## Fe3Co (P4/mmm, no. 123), (1 0 1) surface plane
DFT (r2SCAN) results
γ_surf: 2.79 J/m2

## Mg2Ni7 (C2/m, no. 12), (2 0 -1) surface plane
DFT (r2SCAN) results
γ_surf: 1.85 J/m2

## montebrasite (LiAl(PO4)(OH)), (1 -2 0) surface plane
DFT (r2SCAN) results
γ_surf: 1.02 J/m2

## NbNiAl (Amm2, no. 38), (0 1 0) surface plane
DFT (r2SCAN) results
γ_surf: 2.35 J/m2

## CdVO3 (Pnma, no. 62), (1 0 0) surface plane
DFT (r2SCAN) results
γ_surf: 0.77 J/m2

## Ti3Zn2 (I4/mmm, no. 139), (1 0 3) surface plane
DFT (r2SCAN) results
γ_surf: 1.99 J/m2

## BiScSe3 (Pnma, no. 62), (0 0 1) surface plane
r2SCAN+rVV10 results
γ_surf: 0.25 J/m2

## Zr3S (Cmcm, no. 63), (0 1 0) surface plane
DFT (r2SCAN) results
γ_surf: 1.39 J/m2

## Tc3Co (P63/mmc, no. 194), (10-10) surface plane
DFT (r2SCAN) results
γ_surf: 2.72 J/m2

## NaAcS2 (R-3m, no. 166), (0001) surface plane
r2SCAN+rVV10 results
γ_surf: 0.49 J/m2

## Na2Mn3O7 (P-1, no. 2), (1 -1 0) surface plane
DFT (r2SCAN) results
γ_surf: 0.65 J/m2

## Ca2Mg(BO3)2 (C2/m, no. 12), (1 1 -2) surface plane
DFT (r2SCAN) results
γ_surf: 0.67 J/m2

## Tb2W2C3 (C2/m), (31-1) surface
DFT (r2SCAN) results
γ_surf: 1.65 J/m2

## Ti4Ni4Ge7 (I4/mmm, no. 139), (1 0 1) surface plane, no spin
DFT (PBEsol) results
γ_surf: 1.67 J/m2

## Y3Ni2Zn9 (Immm, no. 71), (0 1 1) surface plane, no spin
DFT (r2SCAN) results
γ_surf: 1.29 J/m2

## IrSi2 (Fm-3m, no. 225), (3 3 1) surface plane
DFT (r2SCAN) results
γ_surf: 1.39 J/m2

## HoPt5Si (P4/mmm, no. 123), (1 1 1) surface plane
DFT (r2SCAN) results
γ_surf: 1.93 J/m2

## LaPdAl3 (I4mm, no. 107), (1 1 0) surface plane
DFT (r2SCAN) results
γ_surf: 1.35 J/m2

## MgWRu2 (Fm-3m, no. 225), (2 2 1) surface plane
DFT (r2SCAN) results
γ_surf: 2.86 J/m2

## Be2(BO3)F (R-3c, no. 167), (0001) surface plane
DFT (r2SCAN) results
remark: may be polar
γ_surf: 2.05 J/m2

## Pt11In5 (P2/m, no. 10), (0 0 1) surface plane
DFT (r2SCAN) results
γ_surf: 1.37 J/m2

## Nb6Sn5 (Immm), (001) surface
DFT (r2SCAN) results
γ_surf: 1.63 J/m2

## Al2AsP (P-4m2, no. 115), (1 0 0) surface plane
r2SCAN+rVV10 results
γ_surf: 1.07 J/m2

## Ni5O6 (C2/m), (10-1) surface
DFT (r2SCAN) results
γ_surf: 0.93 J/m2

## Fe2TcGa (I4/mmm), (111) surface
DFT (r2SCAN) results
γ_surf: 2.08 J/m2

## RhCu8 (I4/mmm, no. 139), (1 0 0) surface plane
DFT (PBEsol) results
γ_surf: 1.94 J/m2

## C4N4Te (P212121, no. 19), (1 0 0) surface plane
r2SCAN+rVV10 results
γ_surf: 0.22 J/m2

## K3AlO3 (C2/m), (11-1) surface
DFT (r2SCAN) results
γ_surf: 0.39 J/m2

## FeCo4Al (P3m1), (01-12) surface
DFT (r2SCAN) results
γ_surf: 2.33 J/m2

## Fe5Si (P-3m1), (10-14) surface
DFT (r2SCAN) results
γ_surf: 2.51 J/m2

## CaGa (Cmcm, no. 63), (1 5 0) surface plane
DFT (r2SCAN) results
γ_surf: 0.75 J/m2

## LiNbO3-type ZnSnO3 (R3c), (10-17) surface
DFT (r2SCAN) results
γ_surf: 1.63 J/m2